Simulation summary

- Ru$_6$Cu$_2$IrCo$_6$ (Cm, No. 8): GAM (remark: not the ground state; doubtful: it includes the strain energy of another functional's geometry) energy of mixing ΔE$_{mix}$ (reference states: Ru$_2$IrCo$_2$ and Ru$_2$CuCo$_2$, both in space group R3m) 27.60 meV atom⁻¹